Computed values

Q: What does HSE06//r2SCAN+rVV10 give for the removal of one surface atom as SiF4(g) on Si(100)-(2×1), with one Br on each dimer atom, after replacing 3.4 Br per nm² by F (1.18 nm² cell) (remark: not checked against measurements; an upper bound)?
A: The minimum removal energy over the sites sampled, any ligands coming from the surface is 4.42 eV.